1. HfZrO4 in Pc, monoclinic, lanthanum–silicon complex (La_Zr–Si_Hf), polar orthorhombic phase, Hf and Zr in alternate (001) planes, charge 0, spin 1/2, about C1 symmetry, nucleus: O with 1 Si at 1.70 Å, 2 Zr at 2.27 to 2.41 Å and 1 Hf at 2.71 Å, 2.59 Å from the atom with the most spin: r2SCAN on HSE06 geometries (remark: a lower, rearranged state exists; in a test radical the isotropic part was over 25% off the all-electron value) isotropic ¹⁷O hyperfine coupling a -4.85 MHz, axial ¹⁷O hyperfine coupling b (A∥ = a + 2b) -4.27 MHz
2. tetragonal rutile SnO2, nitrogen–nitrogen complex (N_O–N_O), charge 0, spin 1, about C2h symmetry, nucleus: O with 3 Sn at 2.04 to 2.08 Å, 2.66 Å from the atom with the most spin, mean of 2 alike: DD-PBE0 on HSE06 geometries isotropic ¹⁷O hyperfine coupling a 2.81 MHz, axial ¹⁷O hyperfine coupling b (A∥ = a + 2b) -0.59 MHz, quadrupole coupling eQVzz/h of ¹⁷O 6.24 MHz, net spin on the atom (in its Voronoi cell) 0.000 electrons